## Bi2Ba2O5 (space group Pbam)
r2SCAN results
remark: with spin-orbit coupling
energy above the lowest-energy combination of other phases: 41 meV atom⁻¹

## Ge3Mo2O12 (space group C2/c), (100) surface
r²SCAN+rVV10 results
ionization potential (semilocal DFT): 8.94 eV
electron affinity (semilocal DFT): 6.18 eV

## Sr3PbSe4 (space group I4/mmm), (100) surface
r²SCAN+rVV10 results
γ_surf: 0.46 J/m2

## Ru4Si7 (space group R3)
r2SCAN results
ΔH_f: -0.29 eV atom⁻¹

## CsBa3ON6F3 (001) (space group C2/m), atoms: as cut
r²SCAN+rVV10 results
ionization potential (semilocal DFT): 6.22 eV
electron affinity (semilocal DFT): 3.16 eV

## Zn5In4N6 (space group R-3m)
r2SCAN results
calculated band gap: 0.09 eV

## cubic BaF2
TDDFT on the F centre (PBE0, in an embedded cluster) results
mean F-center absorption energy (TDDFT): 2.24 eV
photon energy hν of the lowest F-centre band component (TDDFT): 2.24 eV
F-center band splitting (TDDFT): 0.00 eV

## ScTa2S4 (space group P21/m)
r2SCAN results
net magnetic moment μ: 0.00 μB/atom